Crystal  Case  Method  Remark  Transition-state energy (relative to the separated reactants) [eV]  Shift of the transition-state energy by the inhibitor (inhibited less uninhibited surface, each at its best site) [eV]
bare Mo(110)  reaction Mo(NMe2)4 → Mo(NMe2)3* + NMe2* (Mo(NMe2)4 = tetrakis(dimethylamido)molybdenum) at a full inhibitor layer of butanethiol (bound by BuSH → C4H9S* + ½ H2; 5.9 per nm²), less one molecule per cell,, 1.54 nm² cell  r2SCAN+rVV10  not checked against measurements; from a constrained structure, not a true saddle  5.61  9.88